Computed values

[SevenNet-0 (machine-learned potential)] SiGe in I-4m2, 3 + 3 superlattice: shear modulus (Hill average) = 29.48 GPa, Young's modulus (Hill average) = 77.40 GPa
[SevenNet-0 (machine-learned potential)] Nb₅TaC₃N₃ in P31m, No. 157, 1 + 1 superlattice: shear modulus (Hill average) = 97.39 GPa, Young's modulus (Hill average) = 262.4 GPa, highest zone-centre vibration of the computed cell = 640.0 cm⁻¹, Poisson's ratio (Hill average) = 0.347, longitudinal speed of sound in a polycrystal = 6.836 km/s, transverse speed of sound in a polycrystal = 3.305 km/s
[SevenNet-0 (machine-learned potential)] Cu₃PtNiIr in P3m1, No. 156, 1 + 1 superlattice: shear modulus (Hill average) = 51.93 GPa, Young's modulus (Hill average) = 142.3 GPa, elastic constant C11 = 285.8 GPa, elastic constant C12 = 190.4 GPa, elastic constant C13 = 118.5 GPa, elastic constant C33 = 241.9 GPa
[MACE-MPA-0 (machine-learned potential)] Co₂Al₂WTi in P-4m2, No. 115, 2 + 2 superlattice: shear modulus (Hill average) = 91.30 GPa, Young's modulus (Hill average) = 235.5 GPa